Formula  Space group  Method  Result
YTl2LiF6  #225  r²SCAN+rVV10  formation energy -3.16 eV per atom
MoTa2H2  #119  r²SCAN  density 13.37 g/cm³; energy above competing phases 66 meV/atom; states at Fermi level 0.27 per eV per atom